formula, space group, case, method, cell volume per atom [Å³ per atom]
SrCu2O3, Pmmn, at 10 GPa, DFT (PBEsol), 12
GaAl3BAs5, R3m, "R3m configuration, 14% heteroatomic pairs", HSE06 hybrid DFT, 21